Simulation summary

With SevenNet-0+D3(BJ) (machine-learned potential), we obtain for BiTeF (P3m1) (+1.6% uniaxial strain along [11-20]) (remark: doubtful: it relaxed to a cell whose proportions differ from the given one's by over 8%) an E_strain of 0.538 meV per atom and a σ (uniaxial, tension positive) of 0.435 GPa.
Calculations on BaIrPdO6 (P312) (-2.4% biaxial strain in the (0001) plane, other dimensions held) with MACE-MPA-0 (machine-learned potential) yield an E_strain of 13.04 meV per atom and a mean in-plane normal stress in the tension-positive convention of -5.733 GPa.
Calculations on Al5P3Sb2 (R3m) (-4.5% biaxial strain in the (10-10) plane) with r²SCAN yield an E_strain of 47.33 meV per atom and a mean in-plane normal stress in the tension-positive convention of -7.139 GPa.
Calculations on Co2AlGe2 (P-3m1) (+2% biaxial strain in the (0001) plane, other dimensions held) with PET-OMat-S (machine-learned potential) yield an E_strain of 9.401 meV per atom and a mean in-plane normal stress in the tension-positive convention of 5.186 GPa.
With PET-OMat-S+D3(BJ) (machine-learned potential), we obtain for In2Sb2S3Se3 (R3m) (-2% biaxial strain in the (0001) plane) an E_strain of 6.741 meV per atom and a mean in-plane normal stress in the tension-positive convention of -2.186 GPa.
Calculations on ZnWO4 (P2/c) (+2% uniaxial strain along [010], other dimensions held) with r²SCAN+SOC yield an E_strain of 2.739 meV per atom and a σ (uniaxial, tension positive) of 3.833 GPa.
With r²SCAN, we obtain for InS (Pnnm) (-1.2% biaxial strain in the (100) plane) an E_strain of 1.435 meV per atom and a mean in-plane normal stress in the tension-positive convention of -0.760 GPa.
With LDA, we obtain for open-framework Si (Si24) (+3.38% shear strain between [010] and [001]) an E_strain of 2.555 meV per atom and a shearing stress (τ) of 1.141 GPa.
With GGA-PBEsol, we obtain for Pb2SeTe (P4/nmm) (+2.4% biaxial strain in the (001) plane) (remark: doubtful) an E_strain of 14.05 meV per atom.
With r²SCAN, we obtain for HgScAu2Si2 (P-6m2) (+1.5% biaxial strain in the (0001) plane) (remark: doubtful) an E_strain of 4.444 meV per atom.
With PET-OMAD-S (machine-learned potential), we obtain for Mg3ZnO4 (C2/m) (+1.5% biaxial strain in the (100) plane) an E_strain of 4.882 meV per atom and a mean in-plane normal stress in the tension-positive convention of 5.325 GPa.
Calculations on 1T-PtS2 (P-3m1) (+3.38% shear strain between [1-100] and [0001]) with GFN1-xTB (tight binding) (remark: doubtful: it relaxed to a cell whose proportions differ from the given one's by over 8%) yield an E_strain of -45.96 meV per atom and a shearing stress (τ) of 2.168 GPa.
With rSCAN, we obtain for GaTaO4 (Cmmm) (+3% uniaxial strain along [100], other dimensions held) an E_strain of 16.59 meV per atom and a σ (uniaxial, tension positive) of 16.41 GPa.
With GGA-PBEsol, we obtain for InAl2NAs2 (Imm2) (-1.5% biaxial strain in the (100) plane) an E_strain of 4.840 meV per atom and a mean in-plane normal stress in the tension-positive convention of -2.667 GPa.
With rVV10, we obtain for Ca3Sb2S4Te2 (R-3m) (-0.75% biaxial strain in the (0001) plane) an E_strain of 0.889 meV per atom and a mean in-plane normal stress in the tension-positive convention of -0.711 GPa.
With EAM (force field), we obtain for B19 TiPt (Pmma) (+2% biaxial strain in the (001) plane, other dimensions held) an E_strain of 13.26 meV per atom and a mean in-plane normal stress in the tension-positive convention of 6.188 GPa.
With r²SCAN, we obtain for alpha-B (R-3m) (+2.25% uniaxial strain along [11-20]) an E_strain of 4.408 meV per atom and a σ (uniaxial, tension positive) of 8.243 GPa.
Calculations on Fr2CdH4 (I4/mmm) (+1.8% shear strain between [001] and [110]) with r²SCAN yield an E_strain of 0.114 meV per atom and a shearing stress (τ) of 0.106 GPa.
With GGA-PBEsol, we obtain for orthorhombic Cd2SnO4 (+2.4% biaxial strain in the (100) plane, other dimensions held) an E_strain of 13.86 meV per atom and a mean in-plane normal stress in the tension-positive convention of 6.896 GPa.
Calculations on CdZnSe2 (P-4m2) (+2% biaxial strain in the (001) plane) with GGA-PBEsol yield an E_strain of 3.202 meV per atom and a mean in-plane normal stress in the tension-positive convention of 1.084 GPa.
Calculations on MgC2 (P42/mnm) (+1% biaxial strain in the (001) plane, other dimensions held) with r²SCAN yield an E_strain of 1.943 meV per atom and a mean in-plane normal stress in the tension-positive convention of 2.376 GPa.
With PET-OMat-S (machine-learned potential), we obtain for SnPb3STeSe2 (Pmm2) (+1% uniaxial strain along [100]) an E_strain of 0.416 meV per atom and a σ (uniaxial, tension positive) of 0.426 GPa.
With r²SCAN+D3(BJ), we obtain for rock-salt InN (Fm-3m) (+6.75% shear strain between [110] and [001]) an E_strain of 24.24 meV per atom and a shearing stress (τ) of 9.194 GPa.
With LDA, we obtain for CaPdF6 (Fm-3m) (+2% biaxial strain in the (111) plane) an E_strain of 1.545 meV per atom and a mean in-plane normal stress in the tension-positive convention of 0.764 GPa.